DFT results

DFT (r2SCAN) gives neutral antisite B on the Zn sublattice in Sc2Rh5ZnB2 (P4/mbm, no. 127) (supercell size: 40 atoms) a N(E) within ~0.4 eV of EF of 0.335 states/eV per atom.